Simulation summary

We ran DFT-LDA on Cd6Ga2N (space group Fm-3m) and found that its formation enthalpy is 0.22 eV per atom.
We ran GGA-PBEsol on AuSnBi (space group No. 156) and found that its theoretical VBM–CBM gap is 0.00 eV.